Computed values

indium monobismuthide (P4/nmm) by PBEsol (remark: doubtful: it relaxed to a cell whose proportions differ from the given one's by over 8%) -> wavenumber of the lowest-lying optical phonon at the Brillouin zone centre (negative if imaginary) 43.95 cm^-1
MoTaS3Te (P3m1) by r2SCAN+D3(BJ) -> wavenumber of the lowest-lying optical phonon at the Brillouin zone centre (negative if imaginary) 24.36 cm^-1
CrSn2 (I4/mmm) by optB88-vdW -> C13 74.97 GPa, C33 121.5 GPa, C44 69.83 GPa, ν_H 0.262, speed of sound (longitudinal, polycrystalline) 4.531 km/s, v_t (polycrystal) 2.574 km/s
Pt2RhSc (P4/mmm), +2% uniaxial strain along [100] by OFR2 -> calculated band-gap energy 0.00 eV
GaHgPdBa (R3m) by PBEsol -> mean atomic volume 25.2 Å^3/atom
Nb5TaC3N3 (P3m1) by r2SCAN -> mean atomic volume 10.9 Å^3/atom
tetragonal InTe (I4/mcm) by PBEsol -> E_form -0.25 eV atom⁻¹ [lab value: formation enthalpy = -17.2 kcal/mol (298 K)]
AlGaZn3 (P63mc) by HSE06 (remark: doubtful: it includes the strain energy of another functional's geometry) -> E_form 0.05 eV atom⁻¹
BeAg2PbSe4 (I-4) by HISS+SOC -> calculated band-gap energy 1.10 eV
Sc2BiSbO8 (Immm) by LDA -> calculated lowest direct bandgap 0.508 eV
KCsAsH (P3m1) by LDA (remark: doubtful: it relaxed to a cell whose proportions differ from the given one's by over 8%) -> hole effective mass (harmonic mean over directions) 1.224 m_0
MnVK2F6 (Fm-3m) by HSE06 -> calculated band-gap energy 3.20 eV
NaBC (P-6m2) by LDA -> mean atomic volume 9.2 Å^3/atom
CdLiNaO2 (C2/m) by HSE06 -> calculated lowest direct bandgap 2.450 eV
Ga4PAs2Sb (R3m) by PET-OMAD-S (machine-learned potential) -> wavenumber of the lowest-lying optical phonon at the Brillouin zone centre (negative if imaginary) 41.47 cm^-1
TlIrZrMg (F-43m) by PBEsol (remark: doubtful) -> ε_s 38.7
AlNiCrTi (F-43m) by PBEsol+DMFT -> largest screened d-shell local moment in the paramagnetic phase 2.334 μB, maximum equal-time d-shell moment 2.870 μB
Al2Ta3Zr (Fmm2) by PET-OMat-S (machine-learned potential) -> bulk elastic modulus 149 GPa
Ba3OS2 (P-3m1) by GW (G₀W₀@r2SCAN) -> calculated band-gap energy 3.44 eV
Zn5Cd2BeTe8 (R3m) by r2SCAN -> mean atomic volume 29.4 Å^3/atom
AlSeI (C2/m) by rVV10 -> E_form -0.93 eV atom⁻¹
Co2BaSi2 (I4/mmm) by LDA (remark: doubtful: it includes the strain energy of another functional's geometry) -> E_form -0.54 eV atom⁻¹
NiZrSi (Imma) by HISS -> mean atomic volume 14.1 Å^3/atom
Sn2ZnHgSb4 (I-4), +4.5% shear strain between [110] and [001] by PBE0 (remark: doubtful: the k-mesh, or the interpolation on it, may be too coarse) -> calculated lowest direct bandgap 0.598 eV